- N vacancy near the interface of a Si3N4 layer on the polar faces of GaN, amorphous Si3N4 on GaN(0001) (Ga face), interface no. 1, 3.4 Å from the interface into the Si3N4, site with 3 Si nearest neighbours: HISS (remark: one site in one model; shallow levels aren't counted) stable charge with the Fermi level at the VBM of GaN 1 e, stable charge with the Fermi level at the CBM of GaN -1 e
- O vacancy near the interface of a SiO2 layer on the polar faces of GaN, 0.7 Å deep in a-SiO2 on Ga-face GaN (0001), interface 1, 2 Ga + 1 Si neighbours: TASK (remark: one site in one model; shallow levels aren't counted) stable charge with the Fermi level at the VBM of GaN 2 e, stable charge with the Fermi level at the CBM of GaN -1 e
- nitrogen vacancy near the interface of (0001)-oriented GaN with Al2O3, distance from interface 1 1.5 Å, within GaN, (0001) Ga-face in contact with Al2O3: HISS (remark: one site in one model; shallow levels aren't counted; the defect moves or rebonds away from this site; includes a wider rearrangement of the stack) stable charge with the Fermi level at the VBM of GaN 3 e, stable charge with the Fermi level at the CBM of GaN -1 e
- Ga dangling bond (backed by three N) with Si in place of the Ga near the interface of Al2SiO5 on GaN(0001), distance from interface 1 0.8 Å, within GaN, (0001) Ga-face in contact with Al2SiO5: TASK (remark: one site in one model; shallow levels aren't counted) stable charge with the Fermi level at the VBM of GaN 2 e, stable charge with the Fermi level at the CBM of GaN 0.00 e